First-principles data

Within r²SCAN+rVV10, the Pb2Pd3Sb(20-21) surface (space group P63/mmc) is found to have a surface energy of 1.03 J/m2.